First-principles data

Q: What does PET-MAD-S 1.6 (machine-learned potential) give for a Ca atom occupying a Ta lattice site in PdTa [P4/nmm, no. 129] (substitution level 1/16)?
A: The energy of substitution is 1.52 eV.